Crystal; Space group; System; Method; Remark; Result
C5H4N2O7U; #14; -; r2SCAN+rVV10; -; calculated E_gap 2.7 eV
Cs2PdI2Br4; #139; (100) facet, terminated by 2 Br over Cs2PdI2, from the bulk band edges; HSE06 hybrid DFT; -; EA 5.8 eV
Fe3S; I-4; (110) surface, ending in 2 Fe over S; r2SCAN meta-GGA; -; mean in-plane tensile surface stress 2.3 N/m
BiSiTe3; R-3; Bi vacancy, in the growth that favours it most; r2SCAN+rVV10 with HSE06 band edges; "further charges may be stable; From another starting structure this defect rearranged the whole cell, so a lower form exists, its energies are upper limits, and its levels may be wrong"; "defect formation energy ΔH_D,q (q = -2, E_F = E_V) 2.08 eV; defect formation energy ΔH_D,q (q = -3, E_F = E_V) 2.23 eV"
HfSiO4; I41/amd; N on O's site next to interstitial H; HSE06 hybrid DFT; -; "E(0/+2) - E_VBM 1.17 eV; E_CBM - E(0/+2) 6.07 eV"
orthorhombic perovskite lanthanum indate; -; vacancy on the In sublattice (V_In), in the growth that favours it most; r2SCAN with HSE06 band edges; -; defect formation energy ΔH_D,q (q = -3, E_F = E_V) 8.69 eV
MgSiAsP; #24; vacancy on the P sublattice (V_P); r2SCAN with HSE06 band edges; further charges may be stable; "E(+1/+3) - E_VBM 0.24 eV; E_CBM - E(+1/+3) 1.65 eV; E(0/+1) - E_VBM 0.85 eV; E_CBM - E(0/+1) 1.04 eV; E(−1/0) - E_VBM 1.11 eV; E_CBM - E(−1/0) 0.78 eV"
Sc2N; #166; (10-11) facet, terminated by Sc over N; r2SCAN meta-GGA; -; electron work function 3.1 eV